Crystal; Symmetry; System; Theory; Remark; Density of electronic states g(E) within roughly 0.4 eV on either side of the Fermi level [states/eV per atom]
tetragonal BaAl4; #139; -; PBEsol; -; 0.277
NbTa3O8; P4/mmm; -; RPBE; doubtful; 0.871
orthorhombic ordered Hf0.25Ti1.75N; #38; neutral nitrogen vacancy (site 1 of 3), 24-site supercell; PBEsol; -; 0.624
rock-salt ZnTe; #225; -; PBEsol; doubtful; 0.429